Computed values

r2SCAN+rVV10//rev-vdW-DF2 predicts that Al(CH3)2 adsorbed on Al/Sc-terminated Al3Sc(111) precovered with 2.5 (MeCp) per nm² (2.03 nm² cell) (remark: the same calculation in rev-vdW-DF2 missed its lab check on clean surfaces; the surface itself rearranges; may include a further rebuilding of the surface) has a formation energy (against Al(s), CH4(g) and H2(g)) of 0.78 eV.
r2SCAN + T-matrix and Boltzmann transport gives V_O in ZnInGaO4 in R3m, #160 (ordered model, (1 Zn + 3 In)-coordinated O site, neutral, 1e20 defects/cm³, 300 K, relaxation-time approximation) (remark: this method missed its lab check; the real, disordered material conducts heat much less well; a lower structure may have been missed; this charge state may not be the stable one) a phonon mean free path (below which 50% of the heat is carried) of 140 nm.
r2SCAN meta-GGA predicts that V at the bcc Mo Σ19 (116)[1-10] symmetric tilt boundary (most stable site, one solute atom per 0.61 nm²) has a shortest V-Mo distance from the solute of 2.46 Å, a Bader charge of the V solute of 0.49 e, a Hirshfeld magnetic moment of the V solute of 0.00 μB and a Voronoi volume of the V solute of 13.9 Å³.
HSE06 on r2SCAN geometries gives a hydroxyl's O at interstitial H (charge -1; with two electrons trapped on metals) in amorphous In-Ga-Zn-O (In:Ga:Zn = 1:3:6) (remark: such values missed their lab check; a learned potential made the glass; some sites may ionize in a larger cell; some sites include a lasting rearrangement of the glass; most sites are probably less stable than at charge +1) a size of the quadrupole coupling C_Q of ¹⁷O (mean over the 3 sites where it's bonded to 1 In and 2 Zn) of 5.41 MHz, a size of the quadrupole coupling C_Q of ¹⁷O (mean over the 4 sites where it's bonded to 2 Zn) of 5.83 MHz and a size of the quadrupole coupling C_Q of ¹⁷O (mean over the 4 sites where it's bonded to 3 Zn) of 5.85 MHz.
r2SCAN meta-GGA gives an added Ag atom in a-Si4O5N2 (charge -1, mean over cells' lowest sites) (remark: a learned potential made the glass) a Bader charge of Ag of 0.25 e and a net spin moment of 0.0 μB.
HSE06 ΔSCF predicts that an Al atom (bonded to 5 O at 1.75 to 2.01 Å; 3.0 Å from the defect's centre; 3.1 Å into the amorphous Al2O3 from the interface) at an O vacancy with added S (charge +6; 0.9 Å into the amorphous Al2O3 from the interface) in a stack of a-Al2O3 on a-InGaZn4O7 (remark: atoms' shifts narrowly missed their lab check; one small model of the interface; includes a wider rearrangement of the stack; an unsure alignment; atoms move off their sites; the passivant doesn't stay bonded at the defect; the frozen core made Al's shifts 12% off in test molecules) has a core-level Al 2p binding-energy shift (relative to the same atom without the defect) of 1.67 eV.
r2SCAN+rVV10 gives the etch step *GaCl + Cl2(g) → *GaCl-Cl + Cl (on 1 N), where Cl is shared with Ga (Cl2 splitting its Cl-Cl bond; once the site has reacted with 1 Cl2) on clean GaN(10-10) slab (0.99 nm² cell) (remark: the saddle covers only a later part of the step) a Bader charge of the reacting Ga atom at the transition state of 1.67 e and a Bader charge of the reacting N atom at the transition state of -1.15 e.
DFT-LDA predicts that vacancy-compensated Mg-doped Pca2₁ HfO2, Mg on 6.25% of cation sites and vacancies on 3.12% of O sites ((001) film at -2% biaxial strain, one quasi-random Hf30Mg2O62 cell, lowest unconstrained path found for polarization reversal in 32 formula units) (remark: not checked against measurements) has a switching barrier of 29.5 meV per formula unit.
r2SCAN+rVV10 with HSE06 band edges gives a Ni_i center in rhombohedral Sb2Te3 in R-3m, #166 (in the growth that favours it most, with chemical potentials relative to the elements of -0.5 eV for Ni) (remark: an unsure finite-size correction; a lower state may be missing; the defect may not keep this charge in a larger cell; not checked against measurements) a formation energy with Fermi level at valence band top (charge +3) of 1.91 eV and a formation energy with Fermi level at valence band top (charge +2) of 1.52 eV.
DFT (PBEsol) predicts that the band of the O-H stretch of weakly hydrogen-bonded OH bonded to Si (the lower in wavenumber of 2 such; 2 modes per cell) at the reacting site before the step O-H* + SiMe2(NMe2)2 → O-SiMe(NMe2)2* + CH4 on α-cristobalite SiO2(101) with a single-silanol density of 4.9 nm⁻² (1.6 nm² cell) has a mean length of the stretching bonds of 0.985 Å.
ωB97M-V//r2SCAN+rVV10 predicts that the ligand transfer F* + TaCl5 → Cl* + TaFCl4, which hands Cl to a top Al atom (originally bonded to 3 O and 3 F) on fluorinated α-Al2O3(0001), with 15.3 F per nm² (1.37 nm² cell) (remark: not checked against measurements; a surface atom is also pulled from its site; the product has a lower form) has a reaction energy (from the separated reactants to the separated products) of 2.42 eV and a desorption energy of the gaseous product of 0.80 eV.
r2SCAN-D4/SMD//B3LYP-D4 gives the aqueous cleavage of the Si-O bond of Si(OH)3-OSi(OSiH3)3 (a cluster model of SiO2) by water (helped by H3PO4) (3 further explicit waters, etchant at 1 mol/L, associative path) (remark: this method missed its lab check) a Gibbs energy barrier at 25 °C (largest rise from the reactants or any minimum reached first) of 61.6 kJ/mol and a log10 of the Eyring rate per bond in s⁻¹ (25 °C, 1 mol/L of etchant) of 2.0.
PBEsol on HSE06 geometries gives substitutional vanadium on the Hf site in baddeleyite-type HfO2 (charge 0, spin 1/2, about C1 symmetry, nucleus: Hf with 7 O at 2.03 to 2.26 Å, 3.19 Å from the atom with the most spin) a net spin on the atom (in its Voronoi cell) of 0.002 electrons.
TASK on r2SCAN+rVV10 geometries gives 2H-MoSe2 (space group P63/mmc) with Fe replacing 4.17% of the Mo atoms (6.7×10²⁰ cm⁻³) (bulk layered crystal, periodic array of neutral dopants, at the undoped r2SCAN+rVV10 lattice, site symmetry mm2, no spin-orbit coupling) (remark: not checked against measurements; another form is close in energy, and other methods may prefer it) a computed mean energy of the minority-spin Fe d level in the gap (above the valence band edge) of 1.14 eV, a computed bottom of the minority-spin Fe d level in the gap (above the valence band edge) of 0.80 eV, a computed top of the minority-spin Fe d level in the gap (above the valence band edge) of 1.34 eV, a filling of the minority-spin Fe d level in the gap of 0.0 % and a share on Fe of the minority-spin Fe d level in the gap of 48 %.
transition-state theory on r2SCAN+rVV10 gives the reaction B(C2H5)3(g) + NH2* → NH(B(C2H5)2)* + C2H6(g) (exchange with a surface group; the two bonds swap partners) at a surface Al atom on AlN(0001) otherwise covered with H (H on three top atoms in four, a neighbouring Al bears H, 1.00 nm² cell) (remark: not checked against measurements; the surface rearranged as it relaxed) a log10 of the rate constant of crossing the barrier in s⁻¹ (from the adsorbed state, 1100 °C) of 8.4, a log10 of the rate constant of crossing the barrier in s⁻¹ (from the adsorbed state, 1350 °C) of 9.2 and a log10 of the rate constant of crossing the barrier in s⁻¹ (from the adsorbed state, 1600 °C) of 9.8.
DFT-LDA predicts that polar orthorhombic (Pca21) Hf0.5Zr0.5O2 with Ba on 6.25% of the cation sites and W on 6.25% of the cation sites (stress-free, one quasi-random Hf14Zr14Ba2W2O64 cell) (remark: not checked against measurements; uncertain, as one strain is very soft) has a Hill bulk modulus of 205 GPa and a Hill shear modulus of 94 GPa.
DD-r2SCAN gives Al on Si's site next to Si on C's site in 4H-SiC in P63mc (on the quasi-cubic site of C and the quasi-cubic site of Si, net spin 0 μB at charge +1 and 1 μB at charge 0) a transition level above valence band (+1/0) of 0.79 eV and a transition level below conduction band (+1/0) of 2.72 eV.
r2SCAN meta-GGA predicts that interfacial Re in the Ru(0001)/bcc-Ta(110) coincidence-lattice supercell (substituting on the most compressed Ru site, one solute atom per 0.76 nm², matched at 6:5 surface cells, rotated by 19.5°, Ta strained by 0.2% and -1.8%) (remark: not checked against measurements; an idealized interface, with no sites tried inside the Ta) has a segregation energy from a substitutional site in bulk Ru (negative if bound) of 0.02 eV.
DFT (PBEsol) predicts that the band of the antisymmetric C-H stretch of CH3 bonded to Ir (2 modes per cell) at the reacting site after the step GaMe3 → GaMe2* + Me* on bare (111)-oriented Ir (1.0 nm² cell) (remark: such values missed their lab check in r2SCAN+rVV10; the product may have lower forms) has a harmonic wavenumber (intensity-weighted mean) of 3022 cm-1.
r2SCAN on HSE06 geometries gives the Li_Ga–Zr_Ga complex in beta-Ga2O3 (charge +1, spin 1, on the Ga site with 4 O at a mean 1.84 Å and the Ga site with 6 O at a mean 2.00 Å, about C1 symmetry, nucleus: Li with 4 O at 1.82 to 1.95 Å, part of the defect, 1.95 Å from the atom with the most spin) an isotropic ⁷Li hyperfine coupling a of -3.39 MHz, an axial ⁷Li hyperfine coupling b (A∥ = a + 2b) of -1.41 MHz, a quadrupole coupling eQVzz/h of ⁷Li of 0.13 MHz and a net spin on the atom (in its Voronoi cell) of -0.007 electrons.
r2SCAN meta-GGA gives an O atom (bonded to 1 In, 1 Ga and 1 Zn; 3.24 Å from the defect) at an O vacancy holding two H (charge +2; as one H on metal and a hydroxyl; the missing O was bonded to 1 In, 1 Ga and 2 Zn; nearest metals Ga at 1.9 Å, Zn at 2.0 Å, In at 2.6 Å, Ga at 3.3 Å and Zn at 3.5 Å) in amorphous In-Ga-Zn-O (In:Ga:Zn = 1:1:4) (remark: not checked against measurements; a learned potential made the glass; the structure isn't a minimum in HSE06; without the cell's charged background, about 0.2 eV higher per unit of positive charge; with the core hole its sign may differ) an initial-state O 1s binding-energy shift (relative to its element's mean in the defect-free film) of -0.29 eV and an initial-state O 1s binding-energy shift (relative to the same atom without the defect) of -0.04 eV.
DD-PBE0 on HSE06 geometries gives the Al_Si–P_Si complex in sinoite (Si2N2O) (charge +1, spin 1/2, about C1 symmetry, nucleus: Si with 1 O at 1.61 Å and 3 N at 1.70 to 1.77 Å, 1.77 Å from the atom with the most spin) (remark: the isotropic part lacks core polarization) an isotropic ²⁹Si hyperfine coupling a of 27.0 MHz and an axial ²⁹Si hyperfine coupling b (A∥ = a + 2b) of -0.22 MHz.
r2SCAN+rVV10 gives a polar Pca2_1 Hf0.5Zr0.5O2(001) slab between the (110) faces of two tungsten electrodes shorted together (8 cation planes thick, ordered alloy, bcc W strained to fit the film, single domain, polarization counted from cubic fluorite, with Sn in place of all the outermost cations at its top interface, polarized away from the top interface, at the interface that the polarization points away from) (remark: not checked against measurements; an interface reacted) an areal density of contacts from the film's O to the electrode's W of 21.5 per nm², a shortest length of contacts from the film's O to the electrode's W of 1.98 Å, a mean length of contacts from the film's O to the electrode's W of 2.09 Å, an areal density of contacts from the film's Sn to the electrode's W of 13.9 per nm², a shortest length of contacts from the film's Sn to the electrode's W of 2.81 Å and a mean length of contacts from the film's Sn to the electrode's W of 3.16 Å.
LAK on r2SCAN geometries gives a Ga atom (bonded to 4 O; 2.40 Å from the defect) at an O vacancy holding two H (charge 0; as two H on metals; the missing O was bonded to 1 In, 1 Ga and 1 Zn; nearest metals Ga at 1.7 Å, Zn at 2.1 Å, In at 2.3 Å, Ga at 3.3 Å and Ga at 3.7 Å) in amorphous In-Ga-Zn-O (In:Ga:Zn = 1:4:1) (remark: such values missed their lab check; a learned potential made the glass) a quadrupole coupling C_Q of ⁷¹Ga of 11.6 MHz.
r2SCAN meta-GGA predicts that a Cr_Pb center in PbZrO3 in Pbam, #55 (on the 4g site with 4 O neighbours at a mean 2.50 Å) has a distance from the Cr atom to its nearest neighbour, O (charge +4) of 1.65 Å, a displacement of the Cr atom from the lattice site (charge +4) of 0.77 Å, a distance from the Cr atom to its nearest neighbour, O (charge +3) of 1.55 Å, a displacement of the Cr atom from the lattice site (charge +3) of 0.96 Å, a distance from the Cr atom to its nearest neighbour, O (charge +1) of 1.88 Å and a displacement of the Cr atom from the lattice site (charge +1) of 1.13 Å.
HSE06 on r2SCAN+rVV10 geometries gives α-PbO2-type TiO2 with 1 Be and 2 Sb both substituting for Ti per 16 formula units (lowest arrangement found, stress-free) (remark: the same calculation in r2SCAN+rVV10 missed its lab check; the rutile cell is partly reconstructed; the rutile cell can't hold a distortion that may lower it; the α-PbO2-type cell is partly reconstructed; these methods wrongly put other TiO2 phases below rutile; the α-PbO2-type cell's phonons weren't tested) an energy relative to the rutile phase of 16.7 meV per formula unit.
RPBE//rev-vdW-DF2 gives the reaction of adsorbed cyclo[C(CHCH2)CHCHCHCH] with adsorbed O to adsorbed cyclo[C(CHCH)CHCHCHCH] and OH on Rh(100) an activation barrier from the separately adsorbed reactants of 1.36 eV.
r2SCAN + T-matrix gives a Cl_C center in C in Fd-3m, #227 (charge +1) (remark: not checked against measurements) a lowest resonant phonon-scattering frequency (sharp or broad, from the scattering phase shifts) of 11 THz.
harmonic transition-state theory on RPBE//rev-vdW-DF2 gives the reaction CCHCHCHCHC* → CCHCHCCHC* + H* on Mo/Si-terminated tetragonal MoSi2(110) (remark: the barrier may be too low, as DFT didn't follow the whole path) a log10 of the forward rate constant in s⁻¹ (200 °C) of 4.4, a log10 of the forward rate constant in s⁻¹ (300 °C) of 6.0, a log10 of the forward rate constant in s⁻¹ (400 °C) of 7.1 and a log10 of the backward rate constant in s⁻¹ (300 °C, per site at unit coverages) of 5.7.
r2SCAN-D4/SMD//B3LYP-D4 predicts that the aqueous Si(OH)3-F + H2O reaction (Si-F cleavage) (no further explicit waters, etchant at 1 mol/L, associative path) (remark: this method missed its lab check; in ωB97M-V/SMD it lies below a neighboring minimum, so is no barrier from that side) has a Gibbs energy of the first transition state relative to the separated reactants (Si-O forms, 25 °C) of 33.9 kJ/mol.
r2SCAN with HSE06 band edges predicts that a Hf_Ga center in luzonite Ga3AlAs4 in P-43m, #215 (an ordered alloy, with the pure elements as reservoirs) (remark: not checked against measurements) has a formation energy with Fermi level in mid gap of 0.60 eV and a most stable charge with Fermi level in mid gap of 1 e.
r2SCAN meta-GGA predicts that an O atom (bonded to 4 In; 2.69 Å from the defect) at an O vacancy holding one H (charge +1; as H on metal; the missing O was bonded to 4 In; nearest metals In at 2.0 Å, In at 2.0 Å, In at 2.3 Å, In at 3.6 Å and In at 3.6 Å) in amorphous In-Ga-Zn oxide (In:Ga:Zn = 5:1:3) (remark: such values missed their lab check; a learned potential made the glass) has a quadrupole coupling C_Q of ¹⁷O of -2.59 MHz and a field-gradient asymmetry η of 0.57.